Simulation summary

crystal; symmetry; system; method; remark; result
Ga2In2PSb3; P3m1; -0.8% uniaxial strain parallel to [0001]; PET-OMAD-S (machine-learned potential); without LO-TO splitting; highest zone-center phonon 304 cm⁻¹
sodium silver fluoride NaAgF2; P21/m; +1% uniaxial strain parallel to [100]; r2SCAN+D3(BJ); -; "lowest optical phonon at the zone centre (negative if imaginary) 66.47 cm⁻¹; mean electronic relative permittivity 2.878; long-wavelength refractive index (mean over directions) 1.696"
intermetallic Sc2Au3Zn; P-3m1; -; hybrid DFT (HSE06); -; calculated band gap 0.00 eV
W3MoS4O4; Pm; -; rVV10; -; lowest optical phonon at the zone centre (negative if imaginary) 18.63 cm⁻¹